Crystal	Symmetry	System	Functional	Remark	Result
In1 Pb1 Pt5	P4/mmm	-	PET-OMat-S (machine-learned potential)	without LO-TO splitting	maximum zone-center phonon frequency (no LO-TO splitting) 171 cm^-1
Ca2 Hg3 Si1	R-3m	-	PET-OMAD-S (machine-learned potential)	-	E_form -0.3 eV/atom
C2 Hf1 Nb1	Fd-3m	-	DFT (PBE)	-	mean density of states in a window of roughly ±0.4 eV centred on E_F 0.304 states/eV per atom; ΔE relative to the R-3m configuration -0.555 meV atom⁻¹
yellow indium triiodide	-	(001) plane strained biaxially by -1.5%	r2SCAN+D3(BJ)	-	d_max from In to its first coordination shell 2.860 Å; out-of-plane strain ε_⊥ for the (001) orientation 1.495 %
AuCl (aurous chloride)	P63mc	-	DFT (PBEsol)	doubtful	⟨d_NN⟩ 2.335 Å
cubic lead(II) titanate	Pm-3m	at p = 12 GPa	DFT-LDA	-	calculated bandgap energy 1.5 eV
Mo2 Se3 Te1	P3m1	(0001) plane strained biaxially by -1%	PET-OMAD-S+D3(BJ) (machine-learned potential)	-	E_strain 2.401 meV atom⁻¹; mean in-plane stress (negative in compression) -2.090 GPa
Ti5Co11	P4mm	-	DFT (PBEsol)	-	E_form -0.2 eV/atom
WMoO6	P4/mmm	at 10 GPa	r2SCAN meta-GGA	-	average volume per atom 13 Å^3/atom
CsRbH2	P4/mmm	-	vdW-DF-C09	-	second-order elastic constant C13 -1.75 GPa; second-order elastic constant C33 50.39 GPa; second-order elastic constant C44 6.29 GPa; Poisson's ratio (Voigt–Reuss–Hill average) 0.196; aggregate compressional wave velocity V_P 2.900 km s⁻¹; transverse wave speed c_T in a polycrystalline solid 1.783 km s⁻¹
FeCoO2	P2/m	-2.25% biaxial strain in the (100) plane	DFT (PBEsol)	-	largest on-site spin moment 3.397 Bohr magnetons; mean in-plane stress (negative in compression) -6.565 GPa
Ca2 In1 O5 V1	Ima2	-	PBE+U	-	lattice parameter a 15.42 Å; b-axis length 5.724 Å; c lattice constant 5.546 Å
Ga1 In1 Sb2	P3m1	-	DFT (PBE)	doubtful	second-order elastic constant C44 18.58 GPa; Poisson's ratio (Voigt–Reuss–Hill average) 0.260; estimated Vickers hardness (empirical correlation) 3.412 GPa; aggregate compressional wave velocity V_P 3.613 km s⁻¹; transverse wave speed c_T in a polycrystalline solid 2.056 km s⁻¹; θ_D from the mean sound velocity 211.6 K
Hf2N2S	P63/mmc	-1.5% biaxial strain in the (0001) plane	PET-OMat-S (machine-learned potential)	-	average volume per atom 14 Å^3/atom
K4AgAuBi2	C2/m	-	r2SCAN meta-GGA	doubtful	electron effective mass m* 0.37 m_e
Mo1 Se8 Ta2 W1	Pmm2	(010) plane strained biaxially by +1.2%	PBE+D3(BJ)	-	d_max from Ta to its first coordination shell 2.596 Å; out-of-plane strain ε_⊥ for the (010) orientation -0.522 %